α-aluminum oxide in R$\bar{3}$c, In dopant on an Al site (In$_{Al}$), charge +1, spin 1/2, about C1 symmetry, nucleus: Al with 6 O at 1.82 to 1.96 Å, 1.95 Å from the atom with the most spin by HSE06 (remark: the sign means little, as η is near 1) -> ²⁷Al C$_{Q}$ 4.00 MHz, EFG asymmetry parameter η 0.97
wurtzite aluminum nitride, B dopant on an Al site (B$_{Al}$), charge +1, spin 1/2, about Cs symmetry, nucleus: Al with 4 N at 1.87 to 1.90 Å, 1.9 Å from the atom with the most spin by PBEsol on HSE06 geometries -> ²⁷Al C$_{Q}$ 4.77 MHz, Voronoi atomic spin population ρ 0.003 electrons